First-principles data

the aqueous cleavage of the Si-O bond of Si(CH3)2-O in the ring Si(CH3)2O(SiH2O)3 (a cluster model of a low-k organosilicate) by HF with H3O⁺, 3 further explicit waters, etchant at 1 mol/L, its parts already together, direct path with no adduct; LC-ωPBE-D3(BJ)/SMD//B3LYP-D4 (remark: this method missed its lab check); Δ‡G at 25 °C (greatest increase from the reactants or any preceding local minimum): 90.0 kJ/mol; lg(k/s⁻¹) per bond from Eyring theory at 25 °C and c(preassociated etchant) = 1 mol/L: -3.0
TiSi2 in No. 63, neutral titanium vacancy; PBEsol on r2SCAN geometries (remark: not checked against measurements); formation energy referenced to bulk Ti: 2.94 eV